First-principles data

## Sr2Cu2O5 (Pbam), -1.2% strain applied along the [100] axis
PET-OMAD-S (machine-learned potential) results
volume per atom: 12.1 Å³ per atom

## InAlO3 (R3c), -1% biaxial strain in the (10-10) plane
GGA-PBEsol results
calculated direct band gap: 2.451 eV

## AsNO (Cc)
MACE-MPA-0 (machine-learned potential) results
Hill shear modulus: 18.68 GPa
polycrystalline Young's modulus (Hill): 45.31 GPa
ν_VRH: 0.213
polycrystalline longitudinal sound velocity: 3.769 km/s
transverse sound velocity vt of the polycrystalline aggregate: 2.276 km/s
elastic-constant Debye temperature TD: 296.6 K

## Ag8Ga (I4/mmm)
PET-OMat-S (machine-learned potential) results
elastic constant C44: 30.73 GPa
ν_VRH: 0.392
polycrystalline longitudinal sound velocity: 3.376 km/s
transverse sound velocity vt of the polycrystalline aggregate: 1.425 km/s
elastic-constant Debye temperature TD: 184.1 K